Calculated properties

Sc$_{12}$Cr$_{5}$C$_{15}$ (P-62m, No. 189) by DFT (r2SCAN) → enthalpy of formation -0.43 eV atom⁻¹